At the r²SCAN molecular dynamics level, the recoil ejection of Si from the surface of β-Si3N4(10-10), initially bare, with 2 N replaced by 3 O at 3.0 per nm² (kick along the outward normal to the Si atom, which has 1 Si-N and 3 Si-O bonds to the surface and lies 1.04 Å below the highest atom, 1.32 nm² cell at 0 K) (remark: not checked against measurements) shows an outward kinetic energy of escaped silicon (estimated, 22.08 eV recoil) of 0.91 eV and an outward kinetic energy of escaped silicon (estimated, 26.02 eV recoil) of 5.37 eV.